r2SCAN+rVV10 run on Nb2VSe9 (001) in P21/m, No. 11 finished: surface energy = 0.29 J/m2